First-principles data

Sn2P2S6 (space group P21/c), (011) surface, ending in SnS over 2 S by r2SCAN → surface energy 0.10 J/m²